Calculations on In4Ga3As7 (R3m) (R3m order with 14% unlike pairs) with GFN1-xTB (tight binding) yield a volume of 25.7 Å³/atom. Calculations on Sc6Mn6OsGa16 (Immm) with GGA-PBE yield a maximum local spin moment of 2.700 Bohr magnetons. With PW91, we obtain for TiRuSi (titanium ruthenium silicide) (Pnma, No. 62) ([001], [010] shear strain component = +4.5%) a density of states N(E) averaged over approximately EF ± 0.4 eV of 0.622 states/eV per atom. Calculations on CsAu3O2 (P-3m1) (-1.5% biaxial strain in the (10-10) plane) with vdW-DF-cx (remark: doubtful: it relaxed to a cell whose proportions differ from the given one's by over 8%) yield a volume of 21.7 Å³/atom. Calculations on Ca2Br3I (P-6m2) with SevenNet-0 (machine-learned potential) yield a softest optical mode frequency at q = 0 (negative if unstable) of 31.88 cm⁻¹. With r²SCAN, we obtain for Ga₄Al₂P₅As (Cm, No. 8) ((001)-plane biaxial strain: +2%) an electron effective mass of 0.29 mₑ. With GGA-PBEsol, we obtain for GaNbC₂ (gallium niobium carbide) (P6₃mc, No. 186) ((112̄0)-plane biaxial strain: +3%) a softest optical mode frequency at q = 0 (negative if unstable) of 78.75 cm⁻¹. With rVV10, we obtain for intermetallic Fe₂CoNi (Fm3̄m, No. 225) (external pressure of 3 GPa) a density of states N(E) averaged over approximately EF ± 0.2 eV of 1.497 states/eV per atom, a mean carrier speed at the Fermi energy of 1.921 10⁵ m/s, a degree of spin polarisation around EF of -80.33 % and a maximum local spin moment of 2.627 Bohr magnetons.